Calculated properties

According to DFT (r2SCAN), CuInSiO4 (Imma) has an enthalpy of formation of -1.88 eV atom⁻¹.
At the hybrid DFT (HSE06) level, Ti4Ni3 (P6/mmm) (remark: doubtful: it includes the strain energy of another functional's geometry) shows an enthalpy of formation of -0.25 eV atom⁻¹.
At the DD-PBE0 level, TiGeO₄ (Cmmm) shows a calculated band gap Eg of 2.80 eV.
According to PET-MAD-S 1.6 (machine-learned potential), CuInSn (R3̄m) has a second-order elastic constant C44 of 24.16 GPa, a polycrystalline Poisson's ratio ν (Hill average) of 0.353, a longitudinal wave velocity of the polycrystalline aggregate of 3.434 km/s, a transverse sound velocity vt of the polycrystalline aggregate of 1.639 km/s and a θD from the mean sound velocity of 197.3 K.